Computed values

Nb2MnGe (space group Ama2, No. 40) | DFT-PBEsol | average DOS within approximately ±0.4 eV of the Fermi level 0.616 states/eV per atom | shear modulus (VRH average) 96.35 GPa | aggregate Young's modulus Y (VRH) 250.4 GPa | highest Gamma-point phonon wavenumber of the calculated cell 326.4 cm⁻¹ | polycrystalline Poisson's ratio ν (Hill average) 0.299 | v_L (polycrystal) 6.178 km/s
Al2Ag2Sr(100) surface (space group I4/mmm, No. 139), 4.3 Å thick layer | rev-vdW-DF2 | electron work function 3.6 eV
MoNb4CN4 (space group P3m1, No. 156) | DFT-PBEsol | average DOS within approximately ±0.4 eV of the Fermi level 0.192 states/eV per atom
Ta2Co3Al3 (space group P-4m2), Fe substituting for Co (next to 6 Al, 2 Co and 4 Ta), 1 in 12 | DFT-HSE06 (remark: doubtful: the cell isn't fully relaxed) | substitution energy 0.4 eV
AlAuTa2(110) surface (space group P4/mmm, No. 123), 4.0 Å thick layer | DFT-PBEsol | surface energy 2.1 J/m^2
Rh3Mg2Ge2 (space group R-3m, No. 166), neutral Ge vacancy (V_Ge), 28-site supercell, all Δμ = 0 relative to the elemental phases | DFT-r2SCAN | defect formation enthalpy ΔH_f 2.8 eV
CuScOS(11-20) surface (space group R-3m, No. 166), 3.6 Å thick layer | MACE-MPA-0+D3(BJ) (machine-learned potential) | surface energy 1.1 J/m^2
Nb4Ru4C3N (space group I4mm) | DFT-r2SCAN | formation energy from the elements -0.5 eV atom⁻¹